Computed values

monoclinic BaMoO$_{3}$ (barium molybdenum oxide) (No. 8) by r2SCAN+U -> VB1–VB2 splitting in the spin channel of the VBM 0.46 eV